formula, symmetry, method, result
Sc₂MgRh₅Si₂, "P4/mbm, no. 127", r2SCAN meta-GGA, Fermi-level density of states 0.26 per eV per atom
LaIr₂Si₂N, "I4/mmm, no. 139", r2SCAN meta-GGA, σ_abs/V for a small spherical nanoparticle in water at λ = 400–700 nm 11 μm²/μm³; σ_abs/V for a small spherical nanoparticle in water at λ = 700–1350 nm 11 μm²/μm³